Calculated properties

LAK on r2SCAN geometries run on InGaZnO4 in the amorphous state, Zn atom (with a share of the trapped electrons; neighbours O at 1.96, 1.99 and 2.11 Å; nearest metal Ga at 2.46 Å; 3.58 Å from the defect) at interstitial H (charge -1; as a hydroxyl; nearest metals In at 2.6 Å, Zn at 2.6 Å, Ga at 2.7 Å, In at 2.7 Å and In at 2.7 Å) (remark: such values missed their lab check; a learned potential made the glass; metals trap two of the electrons, and in HSE06 such forms are almost never as stable as charge +1) finished: quadrupole coupling C_Q of ⁶⁷Zn = 18.2 MHz, field-gradient asymmetry η = 0.18